## Cu(111) (bare) versus SiOCH, represented by methylated amorphous SiO2 with 2.8 Si–CH3 and 1.4 OH per nm², initial uptake of HfCl4 after the inhibitor acetic acid (100 Pa; a layer with a one-molecule gap in each cell wherever it stays, which leaves SiOCH with none), precursor pressure of 10 Pa
transition-state theory on rev-vdW-DF2//r²SCAN+rVV10 (no better than guessing on published processes) results
remark: this method missed its lab check on sticking probabilities; first steps on ideal surfaces, not a film's selectivity; one patch of a glass that a learned potential made; the limits are for a further step that takes 1 s or no time; the slab may have a lower form; this approach missed its lab check on selectivity; uptake on Cu(111) is rough
lower limit of log10 of the uptake-rate ratio Cu(111)/SiOCH at 350 °C: -8.7
upper limit of log10(R_Cu(111)/R_SiOCH) for uptake at 350 °C: 2.3